First-principles data

bare TiN(100), reaction [C2H5O]* + Ru(chd)(CO)3 → [C2H5O]Ru(chd)(CO)2* + CO (Ru(chd)(CO)3 = tricarbonyl(1,3-cyclohexadiene)ruthenium) at a full inhibitor layer of ethanol (bound by EtOH → C2H5O* + ½ H2; 6.7 per nm²), less one molecule per cell,, 1.78 nm² cell, gas at 10 Pa by transition-state theory on rev-vdW-DF2//r2SCAN+rVV10 (remark: not checked against measurements; from a constrained structure, not a true saddle; the final products' energy is unknown; with estimated vibrations) => log10 of the net rate per site in s⁻¹ at 150 °C, ignoring competing reactions -42.5, log10 of the net rate per site in s⁻¹ at 250 °C, ignoring competing reactions -34.9, log10 of the net rate per site in s⁻¹ at 350 °C, ignoring competing reactions -29.7
clean Ru(10-10), MoCl5 adsorbed on a full inhibitor layer of aniline (bound by aniline → C6H6N* + ½ H2; 3.3 per nm²), cell footprint 0.92 nm² by optB88-vdW//r2SCAN+rVV10 (remark: not checked against measurements; its electronic state is in doubt; r2SCAN+rVV10's magnetism here may be an artefact; the adsorbed precursor is ionized, so this holds only at about one per cell) => molecular E_ads, negative for exothermic adsorption -1.84 eV
amorphous HfO2 with 6.7 OH per nm², reaction [C8H17S]* + Hf(NMe2)4 → NMe2* + [C8H17S]Hf(NMe2)3 (Hf(NMe2)4 = tetrakis(dimethylamido)hafnium) at a full inhibitor layer of 1-octanethiol (bound by OctSH + OH* → C8H17S* + H2O; 4.2 per nm²), less one molecule per cell,, 1.19 nm² cell by optB88-vdW//r2SCAN+rVV10 (remark: not checked against measurements; one patch of a glass that a learned potential made) => E(adsorbed products) − E(separated reactants) -0.37 eV
bare Cu(111), tris(acetylacetonato)ruthenium adsorbed, 1.48 nm² cell, gas at 10 Pa by transition-state theory on r2SCAN+rVV10 (remark: a lower, reacted state exists) => base-10 logarithm of the equilibrium fractional coverage of the intact adsorbate at 250 °C, without reactions -5.8
bare W(110), bis(acetylacetonato)dioxomolybdenum adsorbed on a full inhibitor layer of (dimethylamino)trimethylsilane (bound by SiMe3(NMe2) → SiC5H14N* + ½ H2; 2.0 per nm²), 1.48 nm² cell, gas at 10 Pa by transition-state theory on r2SCAN+rVV10 (remark: not checked against measurements; the inhibitors move aside, over an unknown barrier; with estimated vibrations) => base-10 logarithm of the equilibrium fractional coverage of the intact adsorbate at 250 °C, without reactions 0.0
methylated amorphous SiO₂ with 2.8 Si-CH₃/nm² and 1.4 OH/nm² (model of SiOCH), reaction O-[C3H9Si]* + Cu(hfac)2 → O-Cu(hfac)* + [C3H9Si]hfac (Cu(hfac)2 = bis(hexafluoroacetylacetonato)copper) at a full inhibitor layer of (dimethylamino)trimethylsilane (bound by SiMe3(NMe2) + H* → SiC3H9* + C2H7N; 0.7 per nm²), cell footprint 1.45 nm² by r2SCAN+rVV10 (remark: an unconfirmed saddle; one patch of a glass that a learned potential made; the slab may have a lower form) => Bader atomic charge of the Si atom taking part in the reaction, at the transition state 3.00 e, Bader atomic charge of the Cu atom taking part in the reaction, at the transition state 1.28 e
La₂O₃(0001) (hexagonal, hydroxylated, 10.0 OH/nm²), reaction [C4H9S]* + MoCl5 → Cl* + [C4H9S]MoCl4 at a full inhibitor layer of butanethiol (bound by BuSH + OH* → C4H9S* + H2O; 5.8 per nm²), at a gas pressure of 10 Pa, in a 1.20 nm² simulation cell by transition-state theory on rev-vdW-DF2//r2SCAN+rVV10 (remark: not checked against measurements; a higher saddle may lie on the way; an unconfirmed saddle; the slab has a lower form; the surface has many forms, and lower ones may exist; with estimated vibrations) => activation energy for reaction out of the adsorbed state from the Arrhenius equation at 400 °C 3.39 eV, common logarithm of the forward reaction rate coefficient (per second, from the adsorbed state) at 400 °C -13.9, log10 of the reactive uptake coefficient at 400 °C -28.0
Si(100)-(2×1), with one Cl on each dimer atom, reaction RuO4 → RuO3* + O* (opening one of the surface's Si-Si bonds, with one of its O inserted into a bond of the surface), 1.18 nm² cell, gas at 10 Pa by transition-state theory on r2SCAN+rVV10 (remark: this method missed its lab check on sticking probabilities; a higher saddle may lie on the way; a lower, reacted state exists; a structure isn't fully relaxed; the product isn't quite the equation's) => log10 of the reverse rate constant in s⁻¹ at 250 °C 8.0
amorphous RuO₂ film on Ru(0001) bearing 3.8 OH/nm² (model of the native oxide on Ru), reaction [C4H12NSi]* + Ru(EtCp)2 → EtCp* + [C4H12NSi]Ru(EtCp)* (Ru(EtCp)2 = bis(ethylcyclopentadienyl)ruthenium) at a full inhibitor layer of bis(dimethylamino)dimethylsilane (bound by SiMe2(NMe2)2 + H* → SiC4H12N* + C2H7N; 1.9 per nm²), less one molecule per cell,, at a gas pressure of 10 Pa, in a 1.57 nm² simulation cell by transition-state theory on optB88-vdW//r2SCAN+rVV10 (remark: not checked against measurements; a structure isn't fully relaxed; from a constrained structure, not a true saddle; its electronic state is in doubt; one patch of a glass that a learned potential made; the final products' energy is unknown; with estimated vibrations) => log10 of the net rate per site in s⁻¹ at 150 °C, ignoring competing reactions -46.6, log10 of the net rate per site in s⁻¹ at 250 °C, ignoring competing reactions -37.8, log10 of the net rate per site in s⁻¹ at 350 °C, ignoring competing reactions -31.9
a-Si₃N₄ with 4.3 NH₂/nm² and 4.3 NH/nm², Mo(C6H6)2 adsorbed on a full inhibitor layer of acetylacetone (enol) (bound by Hacac + NH2* → C5H7O2* + NH3; 3.4 per nm²), at a gas pressure of 10 Pa, in a 1.16 nm² simulation cell by transition-state theory on HSE06-D3(BJ)//r2SCAN+rVV10 (remark: not checked against measurements; a structure isn't fully relaxed; one patch of a glass that a learned potential made; the slab has a lower form; with estimated vibrations) => base-10 logarithm of the equilibrium fractional coverage of the intact adsorbate at 250 °C, without reactions -7.3
amorphous Al2O3 with 7.2 OH per nm², MoCl5 adsorbed on a full inhibitor layer of trimethoxy(phenyl)silane (bound by SiPh(OMe)3 + H* → SiC8H11O2* + CH4O; 1.8 per nm²), 1.11 nm² cell by r2SCAN+rVV10 (remark: one patch of a glass that a learned potential made; the slab has a lower form) => closest Cl···H contact, Cl of the molecule to H of the surface 2.54 angstrom, nearest-neighbour distance from the molecule's Mo to inhibitor O 2.26 angstrom, height of the precursor's Mo relative to the undisturbed layer's topmost non-H atom 0.4 angstrom, net molecular charge in the adsorbed state (Bader partitioning) -0.13 e